Computed values

Formula, Space group, Theory, Result
CuCoCrO4, P4122, r²SCAN+U, CBM effective mass 0.89 m_0
francium sodium scandium iodide (Fr2NaScI6), "Fm-3m, cubic", r²SCAN+rVV10, calculated direct gap Eg^dir 2.58 eV; calculated energy gap including spin-orbit interaction 2.38 eV; calculated direct band gap with SOC 2.40 eV
strontium thorium hydride (Sr2ThH8), "Immm, orthorhombic", r²SCAN, mh* along a 0.35 m_0; hole eff. mass (b direction) 0.80 m_0; mh* along c 2.1 m_0
Li2ZnHfO4, I-4m2, r²SCAN, effective mass of conduction electrons within the a–b plane 0.42 m_0; effective electron mass in the c direction 47 m_0
intermetallic Rh13Ir3, "Amm2, orthorhombic", r²SCAN, occupation n_4d per Rh atom 8.1; DOS-weighted average of E − EF over occupied Rh 4d states -3.26 eV; occupation n_5d per Ir atom 7.8; DOS-weighted average of E − EF over occupied Ir 5d states -3.94 eV
WRu3, P-6m2, r²SCAN, reflectivity for light of wavelength 450 nm 72 %; reflectivity for light of wavelength 550 nm 67 %; reflectivity for light of wavelength 633 nm 68 %; reflectivity for light of wavelength 650 nm 69 %
Zn2GaO2N, Cmc21, r²SCAN, CBM effective mass 0.20 m_0
Cu2MgO4, R3m, r²SCAN, occupation n_3d per Cu atom 8.9; DOS-weighted average of E − EF over occupied Cu 3d states -3.58 eV; occupation n_2p per O atom 5.1; DOS-weighted average of E − EF over occupied O 2p states -3.23 eV